Calculated properties

1. aluminium nitride, Ti_Al–Ge_Al, charge +1, spin 1/2, about Cs symmetry, nucleus: Ti with 4 N at 1.95 to 2.11 Å, part of the defect and with the most spin: PBEsol on HSE06 geometries net spin within the atom's Voronoi cell 0.779 electrons